We ran HSE06 hybrid DFT on tetragonal tungstia in P4/nmm, no. 129 ((100)-plane biaxial strain: -2.4%) and found that its Γ-point frequency of the computational cell's topmost phonon branch is 1098 cm^-1, its E$_{strained}$ − E$_{unstrained}$ is 12.57 meV per atom and its mean in-plane stress (negative in compression) is -6.333 GPa.

When Sr2CaMgO4 in I-4m2 is calculated with DFT (PBEsol), the Γ-point frequency of the computational cell's topmost phonon branch is 417.8 cm^-1.

When Cs$_{2}$Pd$_{3}$Se$_{4}$ in Fmmm, no. 69 is calculated with r2SCAN meta-GGA, the Γ-point frequency of the computational cell's topmost phonon branch is 244.5 cm^-1.

When Mg2Ni4As3P in Amm2 is calculated with PET-OMat-S (machine-learned potential), the Γ-point frequency of the computational cell's topmost phonon branch is 385.2 cm^-1.

When GeSSe in Cmmm is calculated with SevenNet-l3i5+D3(BJ) (machine-learned potential) (remark: doubtful: it relaxed to a cell whose proportions differ from the given one's by over 8%), the Γ-point frequency of the computational cell's topmost phonon branch is 400.7 cm^-1.

When VNi$_{2}$Pd in P4/mmm, no. 123 is calculated with PET-OMat-S (machine-learned potential), the Γ-point frequency of the computational cell's topmost phonon branch is 261.7 cm^-1 and the alloy formation enthalpy from the Pm$\bar{3}$m parent compounds VPd$_{3}$ and VNi$_{3}$ is 39.44 meV per atom.

When Ag$_{4}$SiGeSe$_{2}$S$_{4}$ in Cm, no. 8 is calculated with r2SCAN meta-GGA, the Γ-point frequency of the computational cell's topmost phonon branch is 559.1 cm^-1 and the alloy formation enthalpy from the Cm parent compounds Ag$_{4}$SiGeSe$_{6}$ and Ag$_{4}$SiGeS$_{6}$ is -16.33 meV per atom.

We ran PET-OMAD-S (machine-learned potential) on La$_{3}$PSeS in C2, no. 5 and found that its Γ-point frequency of the computational cell's topmost phonon branch is 257.7 cm^-1 and its alloy formation enthalpy from the Immm parent compounds La$_{3}$PSe$_{2}$ and La$_{3}$PS$_{2}$ is 0.840 meV per atom.

We ran DFT (PBEsol) on Na$_{2}$MgZnSbAs in Pmm2, no. 25 and found that its Γ-point frequency of the computational cell's topmost phonon branch is 265.0 cm^-1.

When As1 Br3 Zn3 in Pm is calculated with PET-OMAD-S (machine-learned potential), the Γ-point frequency of the computational cell's topmost phonon branch is 301.7 cm^-1.

When wurtzite mercury(II) telluride is calculated with Stillinger-Weber (force field), the Γ-point frequency of the computational cell's topmost phonon branch is 170.8 cm^-1.

We ran HSE06 hybrid DFT on Cu3AgSi2Se6 in P1 and found that its Γ-point frequency of the computational cell's topmost phonon branch is 458.3 cm^-1 and its alloy formation enthalpy from the Cmc21 parent compounds Cu$_{2}$SiSe$_{3}$ and Ag$_{2}$SiSe$_{3}$ is 6.112 meV per atom.

We ran DFT (PBEsol) on Ba$_{2}$Bi$_{2}$O$_{2}$Te$_{3}$ in C2/m, no. 12 and found that its Γ-point frequency of the computational cell's topmost phonon branch is 481.3 cm^-1.

We ran HSE06 hybrid DFT on FrRbCuAgTe2 in C2/m and found that its Γ-point frequency of the computational cell's topmost phonon branch is 149.5 cm^-1 and its alloy formation enthalpy from the P$\bar{3}$m1 parent compounds FrRbAg$_{2}$Te$_{2}$ and FrRbCu$_{2}$Te$_{2}$ is 5.023 meV per atom.

We ran r2SCAN meta-GGA on Al2GaAsP2 in I-4m2 and found that its Γ-point frequency of the computational cell's topmost phonon branch is 449.0 cm^-1.

When Sc$_{2}$Mn$_{2}$RuSn in C2/m, no. 12 is calculated with PET-OMat-S (machine-learned potential), the Γ-point frequency of the computational cell's topmost phonon branch is 242.3 cm^-1 and the alloy formation enthalpy from the P$\bar{3}$m1 parent compounds Sc$_{2}$Ru$_{3}$Sn and Sc$_{2}$Mn$_{3}$Sn is -24.32 meV per atom.

We ran r2SCAN+D3(BJ) on TlHTe in P$\bar{1}$, no. 2 and found that its Γ-point frequency of the computational cell's topmost phonon branch is 4330 cm^-1.

When FeCu$_{2}$Pt in P4/mmm, no. 123 is calculated with EAM (force field), the Γ-point frequency of the computational cell's topmost phonon branch is 274.8 cm^-1.

We ran HSE06 hybrid DFT on PdPtAgS$_{3}$ in C2/m, no. 12 and found that its Γ-point frequency of the computational cell's topmost phonon branch is 361.6 cm^-1 and its alloy formation enthalpy from the P$\bar{3}$m1 parent compounds Pd$_{2}$AgS$_{3}$ and Pt$_{2}$AgS$_{3}$ is -15.38 meV per atom.

We ran HSE06 hybrid DFT on CdSnPAs in Cc, no. 9 and found that its Γ-point frequency of the computational cell's topmost phonon branch is 338.3 cm^-1.

When MnSe (manganese monoselenide) in Pmc2$_{1}$, no. 26 (constrained to the MnS lattice) is calculated with DFT (PBEsol) (remark: doubtful: a control may not isolate what it is meant to, or may not be quite as described), the Γ-point frequency of the computational cell's topmost phonon branch is 305.1 cm^-1.

When VCo in Cmmm is calculated with MACE-MPA-0 (machine-learned potential), the Γ-point frequency of the computational cell's topmost phonon branch is 239.0 cm^-1.

We ran r2SCAN meta-GGA on Na3Li5S4 in Pm and found that its Γ-point frequency of the computational cell's topmost phonon branch is 478.7 cm^-1.

We ran r2SCAN meta-GGA on Ca$_{4}$AlGa$_{3}$O$_{10}$ in Fmm2, no. 42 and found that its Γ-point frequency of the computational cell's topmost phonon branch is 795.4 cm^-1 and its alloy formation enthalpy from the Fmmm parent compounds Ca$_{2}$Al$_{2}$O$_{5}$ and Ca$_{2}$Ga$_{2}$O$_{5}$ is 6.166 meV per atom.